tungsten digermanide [P6222]
functional: r2SCAN
density: 12.09 g/cm³
mean distance to the nearest neighbour: 2.649 Å
lattice constant a: 4.809 Å
lattice constant c: 6.772 Å
mean distance from Ge to its 10 nearest neighbours: 2.726 Å
experiment: WGe2 (MoSi2 type, I4/mmm): density 12.1 g/cm³ (X-ray density, Ge-rich limit of homogeneity range, X-ray powder diffraction)

InAl4N5 [Imm2], -1% biaxial strain in the (001) plane
functional: PBEsol
remark: without LO-TO splitting
top optical phonon: 779 cm-1